Simulation summary

hexagonal IrB3 (P6_3/mmc), neutral iridium vacancy, 32-atom simulation cell, Ir-rich chemical potentials by r2SCAN => defect formation energy 0.3 eV
MoPd5Ag2 (I4/mmm) by HSE06 => density of electronic states g(E) within roughly 0.4 eV on either side of the Fermi level 0.527 states/eV per atom
rhombohedral CaPd4Ga2Al(10-10) slab (R-3m), 3.7 Å thick layer by AM05 (remark: doubtful) => density of electronic states g(E) within roughly 0.2 eV on either side of the Fermi level 0.375 states/eV per atom
monoclinic Cu2HgGeSTe3(010) slab (Cm), 8.5 Å thick layer by r2SCAN => surface energy 0.4 J/m^2
cubic NbAg (Pm-3m) by PBEsol+DMFT => long-time d-shell moment in the paramagnet (maximum over sites) 0.250 μB, largest instantaneous d-electron local moment 1.849 μB, quasi-particle mass in units of the bare band mass 1.208
cubic IrPTe (P2_13), neutral phosphorus antisite on the iridium site, supercell size: 24 atoms, reference: pure elements by HSE06 (remark: doubtful: it includes the strain energy of another functional's geometry) => defect formation energy 4.0 eV
monoclinic ordered In0.6Al0.4As0.2Sb0.8 (C2), neutral aluminum vacancy, calculated in a cell of 30 atoms by HSE06 => calculated widest band gap in the vicinity of the Fermi level 0.732 eV, calculated energy separation between the highest filled and lowest empty states 0.000 eV
orthorhombic BeSiN2 (Pna2_1), molybdenum substitutional on silicon, site fraction 1/8 by PET-OMat-S (machine-learned potential) => substitution energy E_sub 4.8 eV
orthorhombic AgCrTiS4 (I2_12_12_1), arsenic substitutional on sulfur (next to 1 Ag, 2 Cr and 1 Ti), site fraction 1/16 by SevenNet-0 (machine-learned potential) (remark: doubtful) => substitution energy E_sub 1.3 eV
monoclinic V3Mo8 (C2/m), titanium substitutional on vanadium (site 2 of 2), site fraction 1/9 by PBEsol => density of electronic states g(E) within roughly 0.4 eV on either side of the Fermi level 0.582 states/eV per atom
monoclinic ordered AuAsSe0.5S0.5 (Pc) by r2SCAN+D3(BJ) => calculated electronic band gap 0.5 eV
triclinic La18Ir3CoNi2 (P-1) by HSE06 (remark: doubtful: it includes the strain energy of another functional's geometry) => E_mix (ref. La6IrCo and La6IrNi, both R-3) -0.630 meV per atom